Calculated properties

Compound & Symmetry & Method & Remark & Magnetization M [μB/atom] \\
\hline
half-Heusler TiNiSb & - & HSE06 & in its own antiferromagnetic order & 0.00 \\
KEuSiS4 & P21 & r²SCAN0 & - & 0.86 \\
copper(II) aluminate spinel & - & vdW-DF2 & - & 0.14 \\
LuCo$_3$B$_2$ & #191 & vdW-DF-cx & - & 0.00 \\